Simulation summary

Formula, Symmetry, System, Functional, Remark, E_surf [J/m²], measured
MoGe (001), #198, slab thickness = 9.9 Å, DFT-PBEsol, -, 2.01, -
alpha-cristobalite SiO2, P41212, "(100) surface, 7.6 Å film", PBE+D3(BJ), -, 1.04, "SiO2 (phase not stated): mean surface energy 0.2577 J/m² (powder, filler surface in air, sum of dispersion and polar components, gravimetric wetting measurement)"
cubic argentous oxide (111), -, slab thickness = 5.6 Å, DFT-PBE, -, 0.49, -
wurtzite lithium bromide (10-10), -, slab thickness = 7.2 Å, DFT-PBE, doubtful: it includes the strain energy of another functional's geometry, 0.16, -
WRu (11-20), #166, slab thickness = 4.1 Å, DFT-PBE, doubtful: it includes the strain energy of another functional's geometry, 2.72, -
TiSi (titanium monosilicide), #65, "(010)-oriented surface, slab thickness = 6.3 Å", DFT-PBE, -, 1.10, -
YSc2InN4 (100), #139, slab thickness = 4.6 Å, DFT (LDA), doubtful: it includes the strain energy of another functional's geometry, 1.18, -
W2CSi (11-20), #187, slab thickness = 7.4 Å, DFT-PBEsol, -, 2.88, -
Sc2In2AlN5, Imm2, "(010) surface, 4.6 Å film", DFT-PBE, -, 0.79, -
CuPt-ordered In0.5Ga0.5P (11-20), #160, slab thickness = 8.0 Å, PBE+D3(BJ), doubtful: it includes the strain energy of another functional's geometry, 0.88, -
GaAl2AsSb2 (100), #44, slab thickness = 4.2 Å, DFT-PBEsol, -, 0.53, -
CoNi3B2 (110), #42, slab thickness = 3.6 Å, PET-OMat-S (machine-learned potential), -, 2.25, -
zinc-blende cadmium(II) selenide (110), #216, slab thickness = 12.9 Å, PBE+D4, doubtful: it includes the strain energy of another functional's geometry, 0.44, -
RuCo3Al4 (110), #123, slab thickness = 10.1 Å, DFT-PBEsol, -, 2.44, -
ordered Mg0.25Zn0.75O (010), #8, slab thickness = 8.1 Å, RPBE+D3+U, doubtful: it includes the strain energy of another functional's geometry, 1.39, -
hcp palladium (10-10), -, slab thickness = 9.4 Å, revPBE, doubtful: it includes the strain energy of another functional's geometry, 1.19, "Pd (fcc, Fm-3m): mean surface energy 2.1 J/m²"
Mo2CoS4, C2/m, "(001) surface, 10.8 Å film", DFT-r2SCAN, doubtful: it includes the strain energy of another functional's geometry, 2.09, -
Mn2SbBi (11-20), #187, slab thickness = 8.4 Å, SevenNet-l3i5 (machine-learned potential), -, 0.80, -
LiMgH3 (11-20), #161, slab thickness = 7.4 Å, DFT-PBE, -, 0.59, -
NiSb2, Pnnm, "(010) surface, 9.4 Å film", DFT (LDA), doubtful: it includes the strain energy of another functional's geometry, 0.99, -
Ta2VC3, Immm, "(001) surface, 13.8 Å film", DFT-PBE, doubtful: it includes the strain energy of another functional's geometry, 3.57, -
MoAlB MAB phase, Cmcm, "(001) surface, 6.2 Å film", PET-OMAD-S (machine-learned potential), -, 2.81, -
Ti3CN2, Immm, "(001) surface, 9.1 Å film", PET-MAD-S 1.6 (machine-learned potential), -, 3.00, -
PtBi2 (platinum dibismuthide), #139, "(100)-oriented surface, slab thickness = 10.2 Å", DFT-PBEsol, -, 0.56, -
Ni2Cu5 (100), #12, slab thickness = 4.1 Å, DFT-PBEsol, -, 2.11, -
ZrNbN2, P-6m2, "(11-20) surface, 9.1 Å film", PW91, doubtful: it includes the strain energy of another functional's geometry, 2.31, -
Al3NPAs (010), #44, slab thickness = 3.7 Å, DFT-r2SCAN, -, 0.73, -
PdNi, C2/m, "(100) surface, 8.5 Å film", MEAM (force field), -, 1.47, -
WC-type niobium mononitride (11-20), -, slab thickness = 5.9 Å, DFT-PBE, -, 2.81, -
ordered W0.5Mo0.5N (10-10), #164, slab thickness = 9.8 Å, DFT-PBEsol, -, 2.25, -
RbKGeF6 (11-20), #156, slab thickness = 8.8 Å, PET-MAD-S 1.6 (machine-learned potential), -, 0.44, -
Hf2RuNi, P4/mmm, "(110) surface, 4.5 Å film", DFT-PBE, -, 1.66, -